{"compound": "PtNi7 intermetallic", "space_group": "P-6m2", "system": "+1.5% uniaxial strain along [11-20]", "method": "PBEsol", "lattice constant a [Å]": 5.001, "lattice constant c [Å]": 4.078, "density [g/cm³]": 11.27, "mean distance to the nearest neighbour [Å]": 2.473, "shortest distance from Pt to its first shell of neighbours [Å]": 2.499, "longest distance from Pt to its first shell of neighbours [Å]": 2.539}
{"compound": "AlGeTaO6", "space_group": "P42nm", "system": "+3% uniaxial strain along [001]", "method": "r²SCAN0", "calculated smallest direct gap [eV]": 4.676}
{"compound": "SrCuTeO6", "space_group": "P-31c", "system": "+0.8% biaxial strain in the (0001) plane", "method": "PET-OMat-S (machine-learned potential)", "volume [Å³ per atom]": 14.1}
{"compound": "C2H4N2NiSe4", "space_group": "P21/c", "system": "on the lattice of C2H4N2NiS4", "method": "HSE06", "calculated band gap [eV]": 2.52}